crystal  symmetry  case  method  surface energy per unit area [J m⁻²]
TiYO$_{2}$N(010) slab  Cc  -  r²SCAN  1.33
In$_{8}$Lu$_{2}$Cs(001) slab  P4/mmm  alternative termination  GGA-PBE  0.31
δ′-LiAl3  Pm-3m  (100) surface  r2SCAN+rVV10  1.15
Ba2Pt  Cmcm  (010) surface  GGA-PBE  0.24
Al$_{2}$Au$_{5}$Zr(110) slab  P4/mmm  -  r²SCAN  0.90
ThAs2  P4/nmm  (111) surface  r²SCAN  0.79
Pd$_{4}$P(112) slab  P$\bar{4}$2$_{1}$c  -  r²SCAN  1.38
SrSn  Cmcm  (010) surface  GGA-PBE  0.35
YBiO4  C2/c  (010) surface  r2SCAN+rVV10  1.20
Re$_{2}$La(111) slab  Fd$\bar{3}$m  -  GGA-PBE  1.26
AgBaP(10$\bar{1}$1) slab  P6$_{3}$/mmc  -  GGA-PBE  0.59
La$_{4}$CsSb$_{2}$(001) slab  P4/mmm  -  GGA-PBE  0.14
Ca2PdAu  Fm-3m  (331) surface  r²SCAN  0.79
Pt$_{2}$B$_{2}$O(101) slab  I4/mmm  -  GGA-PBE  1.33
Al$_{3}$MgC$_{3}$(10$\bar{1}$2) slab  P6$_{3}$/mmc  -  r²SCAN  1.52
Cu3Au-type Ir$_{3}$Ti(110) slab  -  -  r²SCAN  3.02